Crystal & Symmetry & System & Theory & Result \\
\hline
MnFeGe & Pmmn & at 8 GPa & DFT-PBEsol & net magnetic moment 1.53 μB/atom \\
Ta3NbMo2 & I4/mmm & +1% biaxial strain in the (001) plane, other dimensions held & DFT-r2SCAN & density of states within about 0.4 eV of the Fermi level 1.000 states/eV per atom; energy relative to the unstrained cell 4.914 meV/atom; mean in-plane stress, positive in tension 4.780 GPa \\
Ca$_2$ZrO$_2$Se$_2$ & I4/mmm & - & DFT-r2SCAN & elastic Debye temperature 435.6 K \\
Cd$_3$Mg$_3$S$_2$Se$_4$ & P3m1 & -1% uniaxial strain along [11-20] & DFT-r2SCAN & calculated band gap 1.75 eV \\
Ba4Rh2AgAuN2 & P4/mmm & P4/mmm order with 100% unlike pairs & DFT-PBEsol & volume 24.1 Å³/atom \\
ilmenite CdTiO3 & R-3 & - & DFT-r2SCAN & energy relative to the Pna21 structure -23.30 meV/atom \\
Tl$_3$GaAlSb$_5$ & Imm2 & - & DFT-r2SCAN & volume 33.9 Å³/atom \\
ZrSi3C4 & Amm2 & - & GFN1-xTB (tight binding) & bulk modulus 173 GPa \\
Ba2BiSbO6 & R-3 & -1% biaxial strain in the (0001) plane & QSGW & calculated band gap 3.80 eV \\
Cu$_2$Si$_2$PBi$_3$ & C2 & - & DFT-r2SCAN & volume 25.1 Å³/atom \\
Hf$_3$Pt$_2$CoAl$_3$ & P-62m & - & DFT-r2SCAN & density 11.80 g/cm³; mean distance to the nearest neighbour 2.622 Å; lattice constant a 7.089 Å; lattice constant c 3.446 Å; mean distance from the Co site to its 6 nearest neighbours 2.451 Å \\
MgVN2 & R-3m & spins ferromagnetic & DFT-r2SCAN & density of states within about 0.4 eV of the Fermi level 0.283 states/eV per atom; spin polarisation near the Fermi level 73.50 %; largest spin moment on one atom 0.893 μB \\
V$_2$Pd$_3$Zn & P4/mmm & - & DFT-PBEsol & density of states within about 0.2 eV of the Fermi level 0.723 states/eV per atom \\
PbMgSe$_2$ & Pmc2$_1$ & - & DFT-HSE06 & lattice constant a 4.300 Å; lattice constant b 9.121 Å; lattice constant c 6.453 Å; density 5.111 g/cm³; mean distance to the nearest neighbour 2.646 Å \\
CaTiSeO$_6$ & P-31m & - & DFT-PBEsol & volume 12.5 Å³/atom \\
Ba$_2$MgS$_2$Br$_2$ & I4/mmm & +3.6% biaxial strain in the (001) plane & r2SCANh & calculated band gap 3.83 eV \\